## elpasolite Rb2KBiF6
DFT (r2SCAN) results
hole effective mass (harmonic mean over directions): 2.025 m₀

## ordered Mg0.5Zn0.5O [Pmn2_1], -2% biaxial strain in the (001) plane
DFT (PBE) results
hole effective mass (harmonic mean over directions): 0.848 m₀
energy difference ΔE with respect to the unstrained lattice: 6.014 meV per atom
avg. in-plane stress (+ = tension): -3.979 GPa